layer of N,N'-dimethylacetamidinate adsorbed on Ru(10-15), 1.35 nm² cell, Me-amd: N,N'-dimethylacetamidinate by r2SCAN+rVV10//rev-vdW-DF2 (remark: not checked against measurements; a forced packing, past saturation) -> mean formation energy per adsorbate at 4.4 per nm², referenced to CH4(g), NH3(g) and H2(g) 3.63 eV, mean formation energy per adsorbate at 5.2 per nm², referenced to CH4(g), NH3(g) and H2(g) 4.53 eV
amorphous InGaZnO4 of low density (4.75 g/cm³), O atom (bonded to 1 In, 1 Ga and 2 Zn; 2.91 Å from the defect) at interstitial H (charge +1; as a hydroxyl; nearest metals In at 2.6 Å, In at 2.6 Å, Zn at 2.8 Å, In at 2.8 Å and Zn at 3.0 Å) by HSE06 on r2SCAN geometries (remark: such values missed their lab check; a learned potential made the glass; the sign means little, as η is near 1) -> C_Q(¹⁷O) 2.00 MHz